AgGaSeS [Pc, no. 7]
functional: SevenNet-0 (machine-learned potential)
compression modulus: 49 GPa

CuMn₂Ge₂ [P2/c, no. 13], Ga_Ge defect (6-fold site), 1 in every 12 substituted
functional: DFT-LDA
remark: doubtful: it includes the strain energy of another functional's geometry
substitution energy E_sub: 0.0 eV

MnCo2Ni2Pt3 [Cm]
functional: DFT (PBEsol)
net magnetic moment μ: 1.2 Bohr magnetons per atom

Na₂AgSbBr₆ [R3, no. 146], Te_Br defect (site 1 of 2), 1 in every 24 substituted
functional: DFT-LDA
remark: doubtful: it includes the strain energy of another functional's geometry
substitution energy E_sub: 2.4 eV

(110)-oriented Mg₄ZrAg₅ surface [P4/mmm, no. 123], film thickness 8.9 Å
functional: GAM
remark: doubtful: it includes the strain energy of another functional's geometry
surface energy per unit area: 1.1 J/m2

Ti₂Pd₉Ge [P4/mmm, no. 123], Au_Pd defect (site 3 of 4), 1 in every 36 substituted
functional: SCAN+rVV10
remark: doubtful: it includes the strain energy of another functional's geometry
substitution energy E_sub: 0.2 eV

Sc3In2GaN6 [Pm], Cd substituting for Sc (site 3 of 3), 1 in 12
functional: BEEF-vdW
remark: doubtful
total spin magnetic moment of the cell: 0.272 μ_B
maximum atom-resolved spin moment: 0.035 μ_B

Ba₃ScTi₂O₉ [P3̄m1, no. 164], Va_Ba (q = 0) defect (site 1 of 2), 30 atoms per supercell
functional: r2SCAN meta-GGA
average outward displacement of the defect's nearest neighbors: 0.011 angstrom
max. displacement of host atoms: 0.141 angstrom